Within DD-r2SCANH with spin-orbit coupling, TlAlMo2O8 (P-3m1) is found to have a theoretical band gap of 6.59 eV.

La3PbC (Pm-3m) was studied in DFT-r2SCAN, where its net moment equals 0.00 μB per atom.

Ti4MoSb (Cmmm) was studied in DFT-r2SCAN, where its density equals 6.62 g/cm³, its cohesive energy equals 4.71 eV/atom and its states at Fermi level equals 0.875 per eV per atom.

ThMgH6 (R-3m) was studied in DFT-r2SCAN, where its theoretical least direct gap equals 3.19 eV.